According to hybrid DFT (HSE06), Ta3Ni in Pm-3n has an electronic DOS in a window of about ±0.2 eV centered on the Fermi energy of 0.677 states/eV per atom, an isotropic shear modulus μ (Hill approximation) of 102.6 GPa, an E_Hill of 265.6 GPa, an elastic stiffness constant C11 of 432.3 GPa, an elastic stiffness constant C12 of 106.8 GPa and an elastic stiffness constant C44 of 74.68 GPa.
At the r2SCAN+D3(BJ)-ATM level, Ba6ZrTe3Se5 in Fmm2 shows an average electron effective mass of 0.71 m_e.
According to hybrid DFT (HSE06), SnTiGe2Te2 in P4mm (+2.4% uniaxial strain along [001]) has a computed E_gap of 0.0 eV.
At the DFT-PBEsol level, InGa2PSb2 in P3m1 (in the InGa2PAs2 lattice) shows an electronic DOS in a window of about ±0.2 eV centered on the Fermi energy of 0.135 states/eV per atom.
At the r2SCAN+D3(BJ)-ATM level, Mg2PtSn in P63/mmc shows an electronic DOS in a window of about ±0.2 eV centered on the Fermi energy of 0.193 states/eV per atom.
At the hybrid DFT (HSE06) level, ZrAuGa2 in P4/mmm (remark: doubtful) shows a Fermi velocity averaged over the Fermi surface of 8.625 10⁵ m/s.
At the HSE06+D3(BJ) level, AuN2Te in P-1 shows a formation energy per atom of 0.1 eV atom⁻¹.
According to N12, ordered Cd0.75Hg0.25S0.5Te0.5 in P3m1 (+2% [0001] uniaxial strain) (remark: without LO-TO splitting) has an ω_max(Γ) of 268 cm^-1.
According to DFT (r2SCAN), Rh5Zn in P4/mmm (biaxially strained by +2.4% in the (001) plane) has an electronic DOS in a window of about ±0.2 eV centered on the Fermi energy of 1.289 states/eV per atom, an E_strained − E_unstrained of 14.90 meV/atom and a mean in-plane stress σ_∥ (positive = tensile) of 6.686 GPa.
At the DFT (r2SCAN) level, α′-Ag3In (+3.6% shear deformation between [110] and [001]) shows an electronic DOS in a window of about ±0.2 eV centered on the Fermi energy of 0.289 states/eV per atom, a Fermi velocity averaged over the Fermi surface of 12.62 10⁵ m/s and a shearing stress (τ) of 0.873 GPa.
At the r2SCAN+D3(BJ) level, SnZr2S2Se4 in C2 shows a mass per unit volume of 4.974 g cm⁻³, a mean NN distance of 2.620 Å, a unit-cell edge length a of 6.498 Å, a b lattice parameter of 11.33 Å, a lattice parameter c of 6.176 Å and an interaxial angle β in the conventional cell of 90.03 °.
At the DFT-PBEsol level, Cd5S3Te2 in I-4m2 shows a computed E_g (direct) of 0.438 eV.
At the evGW0@r2SCAN level, ordered Cd0.5Hg0.25Zn0.25S in R3m (+3% [1-100] uniaxial strain) shows a computed E_gap of 1.5 eV.
At the DFT (r2SCAN) level, Ca2AuAs in Fm-3m shows an isotropic shear modulus μ (Hill approximation) of 33.25 GPa, an E_Hill of 83.27 GPa, an elastic stiffness constant C11 of 127.9 GPa, an elastic stiffness constant C12 of 20.13 GPa and an elastic stiffness constant C44 of 23.81 GPa.
At the r2SCAN+SOC level, Ru3Ga in Fm-3m shows an electronic DOS in a window of about ±0.2 eV centered on the Fermi energy of 0.920 states/eV per atom, a largest local magnetic moment (spin contribution) of 1.670 Bohr magnetons and a largest single-atom μ_orb (magnitude) of 0.060 Bohr magnetons.
At the DFT-PBEsol level, SrAgPdSi2 in I-4m2 (remark: without LO-TO splitting) shows an ω_max(Γ) of 361 cm^-1.
According to hybrid DFT (HSE06), LiNO2 in Amm2 (remark: doubtful: it relaxed to a cell whose proportions differ from the given one's by over 8%) has a formation energy per atom of -0.8 eV atom⁻¹. When LiNO2 (phase not stated) is measured, the formation enthalpy is -372.4 kJ/mol, or -0.9649 eV/atom (298 K).
According to DFT-PBEsol, In2BiSbS6 in Pmn21 has a unit-cell edge length a of 3.871 Å, a b lattice parameter of 9.290 Å, a lattice parameter c of 13.04 Å, a mass per unit volume of 5.333 g cm⁻³ and a mean NN distance of 2.582 Å.
According to hybrid DFT (HSE06), AlIn3N4 in P-43m (remark: doubtful: it includes the strain energy of another functional's geometry) has a mixing energy relative to AlN and InN in the F-43m structure of 39.52 meV/atom.
At the DFT (r2SCAN) level, wurtzite Si0.5Ge0.5 (pressurized to 2 GPa) shows a mean atomic volume of 21 A^3/atom.
At the DFT-PBEsol level, Re2CoGa in F-43m (in the Mn2CoGa lattice) (remark: without LO-TO splitting) shows an ω_max(Γ) of 291 cm^-1.
According to DFT (LDA), ordered In0.25Ga0.25Al0.5Sb in P-4m2 has a mean atomic volume of 29 A^3/atom.
According to SOGGA, CuGaCl4 in I-4 has a computed E_gap of 2.1 eV.
According to DFT (r2SCAN), ordered LuW0.5Mo0.5 in P4mm has a basal-plane resistivity due to electron-phonon scattering at 300 K of 20.06 micro-ohm cm, a phonon-limited electrical resistivity ρ_c at 300 K of 34.53 micro-ohm cm, an electron-phonon coupling constant λ of 0.409 and an electronic mean free path at T = 300 K of 5.862 nm.